Calculated properties

Within GGA-PBEsol, Pd3 Pt12 V1 [P4/mmm] is found to have an a-axis lattice constant of 3.887 angstrom and a c lattice constant of 15.61 angstrom. Nb1 Pt9 Zr2 [P4/mmm] was studied in HSE, where its near-Fermi-level density of states (DOS, window half-width ≈ 0.4 eV) equals 0.498 states/eV per atom. Within vdW-DF2, Al5 Cu1 Hf1 [P4/mmm] is found to have a near-Fermi-level density of states (DOS, window half-width ≈ 0.4 eV) of 0.428 states/eV per atom. Within BEEF-vdW, Cr1 Mo2 N4 W1 [P-6m2] (remark: doubtful: it includes the strain energy of another functional's geometry) is found to have a formation energy per atom of -0.3 eV atom⁻¹.